Calculated properties

Formula	Symmetry	Case	Functional	Mean outward relaxation of the nearest neighbours around the defect [Å]	Maximum host-atom displacement Δr_max [Å]
trigonal SnGa2ZnO6	P-3m1	Sn_Ga×, periodic cell with 40 atoms	r2SCAN meta-GGA	0.108	0.152
tetragonal Ir5ZrP	P4/mmm	Va_P×, periodic cell with 28 atoms	r2SCAN meta-GGA	-0.061	0.061
orthorhombic Al11Sr3	Immm	Va_Al× (6-fold site), periodic cell with 42 atoms	r2SCAN meta-GGA	0.100	0.394
trigonal LuY3La2O9	P3m1	Va_O× (site 6 of 9), periodic cell with 45 atoms	r2SCAN meta-GGA	0.027	0.070
cubic AgScRb2F6	Fm-3m	Va_Rb×, periodic cell with 30 atoms	r2SCAN meta-GGA	0.108	0.178
tetragonal Ga3Pd4Y2Ge	P-4m2	Pd_Ga× (4-fold site), periodic cell with 30 atoms	r2SCAN meta-GGA	0.166	0.207
tetragonal MoNb7	P4/mmm	Va_Nb× (site 2 of 4), periodic cell with 32 atoms	r2SCAN meta-GGA	-0.032	0.046
rhombohedral Cu3Ba3Si2	R-3m	Ba_Cu×, periodic cell with 32 atoms	r2SCAN meta-GGA	0.593	0.608
In4Ga4PSb7	Pm	neutral Sb vacancy (site 3 of 7), 32-atom cell	r2SCAN meta-GGA	-0.443	1.005
orthorhombic Ti5W3Si8	Pmm2	Va_Si× (site 3 of 4), periodic cell with 32 atoms	r2SCAN meta-GGA	-0.015	0.301
tetragonal ordered In0.25Ga0.5Al0.25As	I-42m	Va_Al×, periodic cell with 32 atoms	r2SCAN meta-GGA	-0.206	0.208
tetragonal MnRb2F5	P4/mmm	Va_Rb×, periodic cell with 32 atoms	r2SCAN meta-GGA	0.104	0.131